Calculated properties

Q: What does PBEsol give for HfTa₃Si₄ in Pmmm, #47 (at 20 GPa)?
A: The average DOS within approximately ±0.2 eV of the Fermi level is 0.396 states/eV per atom.

Q: What does PBEsol give for NaAg₃I₄ in P-43m, #215 (biaxially strained by +0.75% in the (001) plane)?
A: The hole conductivity effective mass (directional harmonic mean) is 0.527 m_e, the strain-induced change in total energy is 0.142 meV/atom and the mean in-plane normal stress in the tension-positive convention is 0.097 GPa.

Q: What does LDA give for TiSiC2 in P63mc (remark: doubtful: it includes the strain energy of another functional's geometry)?
A: The formation enthalpy is -0.06 eV per atom.

Task: estimate the PBE result for HfWTi2C4 in C2/m.
Answer: formation enthalpy -0.71 eV per atom

Task: estimate the r2SCAN result for zincblende tantalum carbide.
Answer: average DOS within approximately ±0.2 eV of the Fermi level 0.324 states/eV per atom and average band velocity magnitude at E_F 7.499 10⁵ m/s

In experiments on unstrained MoTe2 (P63/mmc), the density is 7.7 g/cm³. In experiments on unstrained MoTe2 (hexagonal, P63/mmc), a = 3.52, c = 13.97 Å.
Task: estimate the rev-vdW-DF2 result for 2H-molybdenum ditelluride (biaxially strained by -2% in the (0001) plane).
Answer: lattice parameter a 3.463 Å, lattice parameter c 14.21 Å, mass density 7.899 g/cm3, average nearest-neighbor distance 2.719 Å, shortest Te–X distance (X in the first shell) 2.719 Å and distance from Te to its farthest first-shell neighbor 2.719 Å

Task: estimate the SCAN result for PbZn₂PSb in P4mm, #99.
Answer: mean atomic volume 24.6 Å3/atom

Experimentally, unstrained YNbO4 (β-fergusonite, C2/c) has a density of 5.57 g/cm³ (calculated from cell).
Q: What does r2SCAN give for yttrium niobate in P2₁/c, #14 (biaxially strained by -1.2% in the (001) plane)?
A: The lattice parameter a is 5.765 Å, the lattice constant b is 4.910 Å, the lattice parameter c is 5.830 Å, the mass density is 5.263 g/cm3, the average nearest-neighbor distance is 2.004 Å and the shortest Y–X distance (X in the first shell) is 2.190 Å.